At the LDA on r2SCAN+rVV10 geometries level, a shorted metal-ferroelectric-metal structure of Pca2_1 Hf0.5Zr0.5O2(001) with Ta-terminated TaN(111) as top and bottom electrodes (thickness: 10 cation planes, alloy: ordered, electrodes: TaN (B1) strained to the film, model: abrupt single-domain, P reference: cubic fluorite) (remark: the same calculation in r2SCAN+rVV10 missed its lab check; an electrode reconstructed; includes any change in the interface's bonding) shows an electron barrier change ΔΦ_n upon polarization switching (away from the electrode minus toward it) of -0.71 eV.
At the PBEsol with a finer k-mesh on r2SCAN+rVV10 geometries level, a shorted metal-ferroelectric-metal structure of Pca2_1 Hf0.5Zr0.5O2(001) with Ti-terminated TiN(111) as top and bottom electrodes (8 cation planes thick, ordered alloy, rock-salt TiN strained to fit the film, single domain, polarization counted from cubic fluorite, with Sn in place of all the outermost cations at its top interface, at the top electrode) (remark: the same calculation in r2SCAN+rVV10 missed its lab check; an interface reacted; includes any change in the interface's bonding) shows an electron barrier change ΔΦ_n upon polarization switching (away from the electrode minus toward it) of 0.75 eV.
According to LDA on r2SCAN+rVV10 geometries, a (001)-oriented polar orthorhombic Hf0.5Zr0.5O2 film (space group Pca2_1) between two short-circuited RuAl(110) electrodes (monodomain ordered-alloy ferroelectric 10 cation layers thick, CsCl-type RuAl constrained to its in-plane lattice, abrupt interfaces, polarization with respect to Fm-3m fluorite) (remark: the same calculation in r2SCAN+rVV10 missed its lab check; includes any change in the interface's bonding) has an electron barrier change ΔΦ_n upon polarization switching (away from the electrode minus toward it) of -0.05 eV.
According to PBEsol on r2SCAN+rVV10 geometries, a shorted metal-ferroelectric-metal structure of Pca2_1 HfO2(001) with B-terminated TiB2(0001) as top and bottom electrodes (8-cation-layer monodomain film, abrupt interfaces, AlB2-type TiB2 electrodes strained to match, cubic fluorite as the polarization reference) (remark: the same calculation in r2SCAN+rVV10 missed its lab check; includes any change in the interface's bonding) has an electron barrier change ΔΦ_n upon polarization switching (away from the electrode minus toward it) of -0.80 eV.
At the RPBE on r2SCAN+rVV10 geometries level, a short-circuited thin-film capacitor of (001)-oriented P4mm PbZr0.5Ti0.5O3 contacted by the LaO planes of two LaNiO3(001) electrodes (17 cation planes, (Zr,Ti)O2 outer planes, ordered alloy, electrodes of cubic perovskite LaNiO3 strained to the film lattice, abrupt interfaces and one polar domain) (remark: the same calculation in r2SCAN+rVV10 missed its lab check; the electrode is strained by up to 5.1%; sensitive to spin; carriers spilled into the film in r2SCAN+rVV10, so barriers and fields reflect a pinned band edge, not the interface; includes any change in the interface's bonding) shows an electron barrier change ΔΦ_n upon polarization switching (away from the electrode minus toward it) of 1.72 eV.
According to RPBE on r2SCAN+rVV10 geometries, a tetragonal P4mm PbZr0.5Ti0.5O3(001) ferroelectric capacitor with Cr(001) electrodes under short-circuit boundary conditions (17 cation planes thick, ending in PbO, ordered alloy, bcc Cr strained to fit the film, abrupt single-domain model) (remark: the same calculation in r2SCAN+rVV10 missed its lab check; sensitive to spin; a band edge is near the Fermi level in r2SCAN+rVV10, so carriers may spill into the film; electrons in the film probably pin an interface's barrier; includes any change in the interface's bonding) has an electron barrier change ΔΦ_n upon polarization switching (away from the electrode minus toward it) of -0.11 eV.